Calculated properties

* monoclinic CaThBr6 (calcium thorium bromide) in C2/m, no. 12: r2SCAN+rVV10 electron band mass 23.00 m_0
* cubic intermetallic LaNiBi in F-43m, no. 216: DFT-r2SCAN electron band mass 0.63 m_0
* orthorhombic RbKNaF4 (rubidium potassium sodium fluoride) in Cmc21, no. 36: DFT-r2SCAN electron band mass 11.00 m_0
* monoclinic CaMnF5 (calcium manganese fluoride) in P21/c, no. 14: r2SCAN+U electron band mass 13.00 m_0
* C4H9N7 in P21/m: r2SCAN+rVV10 electron band mass 2.90 m_0
* tetragonal RbTlSnBr4 (rubidium thallium tin bromide) in I4mm, no. 107: r2SCAN+rVV10 electron band mass 0.27 m_0
* triclinic CuNiF5 (copper nickel fluoride) in P-1, no. 2: r2SCAN+U electron band mass 2.40 m_0
* monoclinic Na17Al5O16 (sodium aluminum oxide) in Cm, no. 8: DFT-r2SCAN electron band mass 0.44 m_0
* Rb3AlP2 in Ibam: r2SCAN+rVV10 electron band mass 0.25 m_0
* RuOF2 in P21: DFT-r2SCAN electron band mass 2.30 m_0
* monoclinic Li3Ce2PuS6 (lithium cerium plutonium sulfide) in C2/m, no. 12: DFT-r2SCAN electron band mass 20.00 m_0
* monoclinic RaHf(AsO4)2 in C2/m, no. 12: DFT-r2SCAN electron band mass 0.48 m_0
* CdBeSe2 in I-42d: DFT-r2SCAN electron band mass 0.20 m_0
* orthorhombic BaTb2O4 (barium terbium oxide) in Pnma, no. 62: DFT-r2SCAN electron band mass 0.66 m_0
* weberite Na2NiInF7: r2SCAN+U electron band mass 0.60 m_0
* monoclinic C9H6O3W in P21/m, no. 11: r2SCAN+rVV10 electron band mass 2.30 m_0
* K2CrCl5·H2O in Pnma: r2SCAN+U electron band mass 6.10 m_0
* hexagonal intermetallic BaCaSn in P63mc, no. 186: DFT-r2SCAN electron band mass 0.26 m_0
* rhombohedral Na4Pa3UN8 (sodium protactinium uranium nitride) in R-3m, no. 166: DFT-r2SCAN electron band mass 18.00 m_0
* Ag2CO3 in P31c: DFT-r2SCAN electron band mass 0.79 m_0
* monoclinic Na3Pm2HoSe6 (sodium promethium holmium selenide) in C2/m, no. 12: r2SCAN+rVV10 electron band mass 0.49 m_0
* CaY2BiO6 in R3: DFT-r2SCAN electron band mass 35.00 m_0
* Ce3GeO8 in I-42m: DFT-r2SCAN electron band mass 47.00 m_0
* triclinic TlPuSiS4 in P-1, no. 2: r2SCAN+rVV10 electron band mass 11.00 m_0